{"compound": "Hf0.5Zr0.5O2 in the tetragonal P42/nmc structure with Lu replacing 6.25% of the cations, charge-balanced by vacancies on 1.56% of the O sites", "system": "on a (001) polar-phase template at +2% epitaxial strain, in its own energetically favored orientation, one Hf15Zr15Lu2O63 quasirandom configuration", "method": "HSE06 on r2SCAN+rVV10 geometries", "remark": "not checked against measurements; the tetragonal cell is distorted, and is tetragonal only on average", "highest filled level relative to the polar Pca21 film's (aligned at the anions) [eV]": -0.05, "lowest empty level relative to the polar Pca21 film's (aligned at the anions) [eV]": 0.60}
{"compound": "Ce-substituted Pca2₁ HfO2, 12.5% of cation sites", "system": "on a (001) polar-phase template at -2% epitaxial strain, in its own energetically favored orientation, one Hf28Ce4O64 quasirandom configuration", "method": "HSE06 on r2SCAN+rVV10 geometries", "remark": "not checked against measurements", "highest filled level relative to the polar Pca21 film's (aligned at the anions) [eV]": -0.05, "lowest empty level relative to the polar Pca21 film's (aligned at the anions) [eV]": -0.15}